{"formula": "diamond cubic Si", "case": "Au–Sn defect pair (AuSi–SnSi), charge +1, spin 1, about C3v symmetry, nucleus: Si with 3 Si at 2.34 to 2.37 Å and 1 Sn at 2.54 Å, 4.24 Å from the atom with the most spin, mean of 3 alike", "xc": "DD-PBE0 on HSE06 geometries", "remark": "the ground state is unsure", "∫(ρ↑ − ρ↓) dV over the atom's Voronoi cell [electrons]": 0.023}
{"formula": "wurtzite AlN", "sg": "P63mc", "case": "Pt on Al's site, charge -1, spin 1, about Cs symmetry, nucleus: N with 3 Al at 1.84 to 1.85 Å and 1 Pt at 2.17 Å, 2.17 Å from the atom with the most spin", "xc": "r²SCAN on HSE06 geometries", "remark": "in a test radical the isotropic part was over 25% off the all-electron value", "isotropic hyperfine parameter A_iso of ¹⁴N [MHz]": 13.7, "dipolar hyperfine coupling T of ¹⁴N (A∥ = A_iso + 2T) [MHz]": 4.32}
{"formula": "interstitial O near the interface of monoclinic HfO2(001) on amorphous SiO2", "case": "5.5 Å into the amorphous SiO2 from interface 1, bonded to 1 O at charge +2, bonded to 2 Si at charge -2", "xc": "r2SCAN", "remark": "one site in one model; includes a wider rearrangement of the stack; the defect moves or rebonds away from this site; not converged with the cell's size; its depth differs with its charge; the same calculation in HSE06 missed its lab check", "effective correlation energy U_eff at charge state -1 [eV]": -2.24}
{"formula": "the reaction CHC(O)CHCC* + O* → CCCHC(C)O* + OH* on Rh(100)", "xc": "rev-vdW-DF2", "remark": "this method missed its lab check", "E_act vs. separately adsorbed reactants [eV]": 0.85}
{"formula": "tetragonal ordered Mg0.5Zn0.5Se", "sg": "P-4m2, No. 115", "case": "substitutional Hf impurity at the Mg site (HfMg), chemically ordered alloy", "xc": "HSE06", "full width at half maximum of the emission band at 300 K for hole capture at charge +1 [eV]": 0.33}
{"formula": "pristine Pd(111)", "case": "W atom (in Cl4W; bonded to 4 Cl, and to 4 Pd of the surface) of the adsorbed product of the step WCl5 → WCl4* + Cl*, θ = 0.95 nm⁻²", "xc": "r²SCAN on r²SCAN+rVV10 geometries", "remark": "the product may have lower forms", "initial-state Bader charge of W (no core hole) [e]": 1.78, "Bader charge on W in the core-hole state, including the charge of the hole [e]": 1.30, "screening electrons gained by the adsorbate with the core hole (Bader count, which overstates charge transfer)": 1.28}
{"formula": "the gas-phase dissociative ionization e⁻ + Cr(CO)5(CNMe) → Cr(CO)4(CNMe) + CO⁺ + 2 e⁻", "case": "CNMe: methyl isocyanide", "xc": "r²SCAN-D4//ωB97X-D3(BJ)", "thermochemical threshold at 0 K [eV]": 15.74}
{"formula": "an extra Ag atom in hydrogenated amorphous carbon (a-C:H) with 36% H", "case": "charge +1, mean over cells", "xc": "DD-PBE0 on r²SCAN geometries", "remark": "not checked against measurements; the glass is a bond-switching model", "Em for migration 10 Å away from the lowest-energy site [eV]": 1.37}
{"formula": "N-doped ZnSe (F-43m, 6.9×10²⁰ cm⁻³, 3.12% of Se sites substituted)", "case": "without spin-orbit coupling, periodic arrangement of neutral dopant atoms, undoped bulk r2SCAN cell dimensions", "xc": "LAK on r²SCAN geometries", "remark": "not checked against measurements", "rms hole–impurity matrix element times supercell volume at momentum transfer 0.55 Å⁻¹, 0.19 eV from the band edge [eV Å³]": 32}
{"formula": "4H-SiC", "case": "pair made of a substitutional P impurity at the C site and a substitutional vanadium impurity at the Si site, minimum-energy configuration at every charge state", "xc": "HSE06", "remark": "not checked against measurements", "formation energy change ΔE_form at the VBM for defect charge +1 and a -1.5% hydrostatic change in cell volume [meV]": 289, "formation energy change ΔE_form at the VBM for defect charge +1 and a +1.5% hydrostatic change in cell volume [meV]": -282, "formation enthalpy change of the defect in charge state +1 with -2% equibiaxial strain in the (001) plane, Fermi energy at the valence-band edge [meV]": 1036, "formation enthalpy change of the defect in charge state +1 with +2% equibiaxial strain in the (001) plane, Fermi energy at the valence-band edge [meV]": -815, "formation energy at -1% strain under [100] uniaxial stress relative to the unstrained crystal, charge state +1, energetically most favourable orientation, Fermi level at the valence band maximum [meV]": 247, "formation energy at +1% strain under [100] uniaxial stress relative to the unstrained crystal, charge state +1, energetically most favourable orientation, Fermi level at the valence band maximum [meV]": -151}
{"formula": "Ta4N5", "sg": "I4/m", "case": "H trapped at a vacancy of N, the lowest of the inequivalent N sites, H next to 5 Ta", "xc": "r2SCAN", "d_min(H-Ta) [Å]": 2.02, "off-centre distance of hydrogen from the closest ideal nitrogen site (vacated) [Å]": 0.24}
{"formula": "zinc-blende Si0.5Ge0.5", "case": "substitutional Hg impurity at the Si site (HgSi), an ordered alloy, charge +1, spin 3/2, about Td symmetry, nucleus: Hg with 4 Ge at 2.59 to 2.60 Å, part of the defect and with the most spin", "xc": "DD-PBE0 on HSE06 geometries", "remark": "the ground state is unsure; probably depends on the cell's size; sensitive to the k-mesh", "∫(ρ↑ − ρ↓) dV over the atom's Voronoi cell [electrons]": 0.286}
{"formula": "molybdenite (MoS2)", "sg": "P63/mmc, No. 194", "case": "C–P defect pair (CS–PS), 2H polytype, at the measured lattice, charge -1, C3v symmetry, local vibrational mode: the 2nd highest of 2", "xc": "r2SCAN", "kinetic energy distribution (KED) fraction for the C atom in the defect": 0.75, "fraction of the mode's kinetic energy on a Mo atom 2.01 Å from the defect's C atom (largest fraction among 3 such atoms)": 0.05, "kinetic energy fraction of the mode localized on the 2nd largest contributor of the 3 Mo neighbors at 2.01 Å from the defect C": 0.05, "kinetic energy fraction of the mode localised on the 3rd largest contributor of the 3 Mo neighbours at 2.01 Å from the defect C": 0.05, "kinetic energy distribution (KED) fraction for the P atom in the defect": 0.04, "polar angle θ of the displacement relative to c (defect C) [degrees]": 1}
{"formula": "H2PO4⁻-induced Si–N scission of Si(OSiH3)2(NH2)-NHSiH3 (SiON cluster model) in water", "case": "microsolvated by 3 extra waters, 1 mol/L etchant, associative route, not the most favorable path found", "xc": "r²SCAN-D4/SMD//B3LYP-D4", "remark": "this method missed its lab check; ωB97M-V's Si-N barriers are far below those from measured etch rates", "activation free energy at 25 °C (largest rise from the reactants or any earlier minimum) [kJ mol⁻¹]": 40.1}
{"formula": "bare β-Ga2O3(010)", "case": "reaction Ga(OiPr)2* + iPrOH(g) → Ga(OiPr)3* + H* (on O) at a top Ga atom (originally bonded to 3 O), 1.37 nm² cell", "xc": "rev-vdW-DF2//r²SCAN+rVV10", "remark": "not checked against measurements; a state may be metastable; the surface is metastable, as it has a lower form", "reaction energy of the ligand uptake step [eV]": -1.25}
{"formula": "amorphous In-Ga-Zn oxide (In:Ga:Zn = 3:1:1)", "case": "O atom (bonded to 3 In and 1 Ga; 3.08 Å from the defect) at interstitial H (charge -1; as a hydroxyl; nearest metals Zn at 2.3 Å, In at 2.5 Å, Zn at 2.5 Å, In at 2.7 Å and In at 3.0 Å)", "xc": "HSE06 on r²SCAN geometries", "remark": "such values missed their lab check; a learned potential made the glass; metals trap two of the electrons, and in HSE06 such forms are almost never as stable as charge +1", "C_Q (e²qQ/h) of ¹⁷O [MHz]": -1.63}
{"formula": "cubic RuSi", "sg": "Pm-3m, No. 221", "case": "substitutional Cr impurity at the Ru site (CrRu), Δμi ≤ 0 and vacancy E_f ≥ 0 as the only bounds on the rich limits, no limits from other compounds", "xc": "PBEsol on r²SCAN geometries", "remark": "not checked against measurements; may not be converged with the cell's size", "solution energy of Cr under Ru-rich conditions, relative to bulk Cr [eV]": 0.26, "solution energy of Cr under Si-rich conditions, relative to bulk Cr [eV]": -0.66}
{"formula": "polar orthorhombic (Pca21) Hf0.25Zr0.75O2 with Ti on 6.25% of the cation sites", "case": "stress-free, one quasi-random Zr23Hf7Ti2O64 cell, single domain, axis 1 the long one and 3 along the polarization as counted from fluorite", "xc": "r²SCAN+rVV10", "clamped-ion e33 [C/m2]": 0.66, "internal-strain contribution to the piezoelectric constant e33 [C/m2]": -2.61, "clamped-ion elastic modulus C33 [GPa]": 433}
{"formula": "Pca2_1 Hf0.5Zr0.5O2 (001) slab in vacuum (6 cation layers)", "case": "polar axis c, Hf and Zr in alternate planes, 1×2 cell, with 2 × (OH⁻ added on the positive face and H⁺ added on the negative face), doped with 1 La for Hf and 1 F for O per 53 Å² cell, dopants in the outermost cation layer at the polarization's positive face", "xc": "r²SCAN+rVV10", "remark": "not checked against measurements", "La solution energy with hexagonal La2O3 and HF as sources and monoclinic HfO2 and H2O as sinks [eV per La]": -2.397}
{"formula": "amorphous InGaZnO4 with 6.9 OH per nm²", "case": "band of the bend of OH bonded to Ga and In (mixed with the bend of OH bonded to two Zn; the 3rd highest in wavenumber of 4 such; one mode per cell) at the reacting site before the step O-H* + O-WF5* → (O)2WF4* + HF (earlier: WF6 binds at O-H and loses F as HF), 1.2 nm² cell", "xc": "r²SCAN+rVV10", "remark": "such values missed their lab check in r2SCAN+rVV10; one small patch, and a learned potential made the glass", "ν̃_harm [cm⁻¹]": 843, "harmonic frequency with H replaced by D [cm⁻¹]": 602}
{"formula": "amorphous In-Zn-O with In:Zn = 2:1", "case": "Zn atom (bonded to 4 O at 1.93 to 2.13 Å), pristine, quenched model 5", "xc": "r²SCAN with semicore states", "remark": "such values missed their lab check; a learned potential made the glass", "C_Q(⁶⁷Zn) [MHz]": -22.4}
{"formula": "amorphous indium gallium zinc oxide with an atomic ratio of In:Ga:Zn = 3:2:1", "case": "O atom (bonded to 1 In and 2 Zn; 3.36 Å from the defect) at interstitial H (charge +1; as a hydroxyl; nearest metals Zn at 2.4 Å, In at 2.6 Å, Zn at 2.8 Å, Ga at 3.2 Å and Ga at 3.4 Å)", "xc": "r2SCAN", "remark": "not checked against measurements; a learned potential made the glass; without the cell's charged background, about 0.2 eV higher per unit of positive charge; with the core hole its sign may differ", "O 1s binding energy shift without final-state effects, relative to the O average in the defect-free film [eV]": -0.54, "initial-state contribution to the O 1s binding energy shift, referenced to the same atom with no defect present [eV]": -0.11}
{"formula": "orthorhombic NiSi", "sg": "Pnma, No. 62", "case": "Cl on Si's site near Si on Ni's site", "xc": "r²SCAN + defect scattering theory", "remark": "not checked against measurements; another form has nearly the same energy", "direction-averaged residual resistivity per atomic percent in the dilute limit [μΩ cm per at.%]": 40.9, "residual resistivity increase per at.% of defects along [100], dilute limit [μΩ cm per at.%]": 36.3, "Δρ0,b/c in the dilute limit [μΩ cm per at.%]": 35.6, "c-axis residual resistivity per atomic percent in the dilute limit [μΩ cm per at.%]": 50.8}
{"formula": "monoclinic HfO2", "sg": "P21/c", "case": "Y on Hf's site next to interstitial H, in its lowest form at each charge", "xc": "HSE06", "remark": "not checked against measurements", "hydrostatic strain-induced shift in formation energy for charge state q = 0 at ΔV/V = -1.5% [meV]": 130, "hydrostatic strain-induced shift in formation energy for charge state q = 0 at ΔV/V = +1.5% [meV]": -142, "change in defect formation energy at -2% biaxial strain in the (001) plane for charge state 0 [meV]": 352, "change in defect formation energy at +2% biaxial strain in the (001) plane for charge state 0 [meV]": -317, "formation energy change ΔE_form of the defect in charge state 0 (uniaxial stress ∥ [100], -1% strain) [meV]": 48, "formation energy change ΔE_form of the defect in charge state 0 (uniaxial stress ∥ [100], +1% strain) [meV]": -55}
{"formula": "interstitial oxygen near the interface between amorphous Al2O3 and bixbyite In2O3(001)", "case": "2.7 Å inside amorphous Al2O3 from interface 2, 1×Al + 1×In + 1×O bonding in charge state +2, 2×Al + 2×In in charge state -2", "xc": "r2SCAN", "remark": "one site in one model; shallow levels aren't counted; the defect moves or rebonds away from this site; its depth differs with its charge", "most stable charge state for EF at the bixbyite In2O3 VBM [e]": 2, "stable defect charge at EF − E_VBM = Eg in bixbyite In2O3 [e]": -1}
{"formula": "α-quartz SiO2", "sg": "P3221", "case": "Ga on Si's site next to interstitial K, charge +1, spin 1/2, about C1 symmetry, nucleus: Si with 4 O at 1.59 to 1.69 Å, 1.69 Å from the atom with the most spin", "xc": "HSE06", "remark": "HSE06, which gave the structure, may spread the hole too far; the isotropic part lacks core polarization", "eigenvalue of A(²⁹Si) closest to zero [MHz]": 24.7, "²⁹Si principal hyperfine coupling constant (intermediate in magnitude) [MHz]": 26.8, "largest-magnitude principal value of the ²⁹Si hyperfine tensor [MHz]": 27.2}
{"formula": "the reaction Ru(PhEt)(chd)* → Ru(cyclo[C(CH2CH2)CHCHCHCHCH])(chd)* + H* on Ru(10-15)", "case": "PhEt: ethylbenzene, chd: 1,3-cyclohexadiene", "xc": "harmonic transition-state theory on optB88-vdW//rev-vdW-DF2", "remark": "the same calculation in rev-vdW-DF2 missed its lab check on barriers; a bond is so stretched that an adsorbate may be little more than its pieces; an adsorbate's ring lies on the surface, and has nearly left its metal", "200 °C forward rate constant, log10(k/s⁻¹)": 7.2, "300 °C forward rate constant, log10(k/s⁻¹)": 8.1, "400 °C forward rate constant, log10(k/s⁻¹)": 8.7}
{"formula": "Ti substitution for Si at the (114)[1-10] symmetric tilt GB in C11b-type MoSi2", "case": "solute concentration at the boundary of 1 atom/0.81 nm²", "xc": "PBEsol", "remark": "not checked against measurements; the fracture surfaces are metastable", "Rice-Wang strengthening energy per solute atom (positive = strengthening, negative = embrittling), solute in its most stable site on either fracture surface [eV]": 0.42}
{"formula": "chd adsorbed on Ir(111) precovered with 3.1 acac per nm²", "case": "1.61 nm² cell, acac: acetylacetonate, chd: 1,3-cyclohexadiene", "xc": "r²SCAN+rVV10//rev-vdW-DF2", "remark": "the same calculation in rev-vdW-DF2 missed its lab check on clean surfaces; the layer has a lower arrangement that the search missed; the search may have missed a lower arrangement of the layer; the clean surface's cell may differ in width; it binds differently on the clean surface", "change in E_ads with respect to the pristine surface (positive = less strongly bound) [eV]": 2.48}
{"formula": "amorphous indium gallium zinc oxide with an atomic ratio of In:Ga:Zn = 10:1:1", "case": "O atom (bonded to 2 In and 1 Zn; 1.42 Å from the defect) at interstitial H (charge +1; as a hydroxyl; nearest metals In at 2.5 Å, In at 2.6 Å, In at 2.6 Å, In at 2.7 Å and In at 3.2 Å)", "xc": "HSE06 on r²SCAN geometries", "remark": "such values missed their lab check; a learned potential made the glass", "C_Q (e²qQ/h) of ¹⁷O [MHz]": 5.71}
{"formula": "C2H5SH adsorbed on the clean GaP(110) surface", "case": "molecularly adsorbed at 0.80 per nm²", "xc": "RPBE-D3//r²SCAN+rVV10", "remark": "the same calculation in r2SCAN+rVV10 missed its lab check", "ΔE_ads (negative means binding) [eV]": -0.97}
{"formula": "amorphous indium gallium zinc oxide with an atomic ratio of In:Ga:Zn = 4:1:1", "case": "In atom (with a share of the trapped electrons; neighbours O at 2.10, 2.18, 2.21 and 2.39 Å; nearest metal In at 2.92 Å; 1.88 Å from the defect) at an O vacancy (charge 0; the missing O was bonded to 4 In; nearest metals In at 1.9 Å, In at 2.2 Å, In at 2.3 Å, In at 2.7 Å and In at 3.9 Å)", "xc": "LAK on r²SCAN geometries", "remark": "such values missed their lab check, which had only other elements; a learned potential made the glass; the sign means little, as η is near 1", "¹¹⁵In NMR quadrupolar coupling parameter C_Q [MHz]": -180, "η (EFG)": 0.94}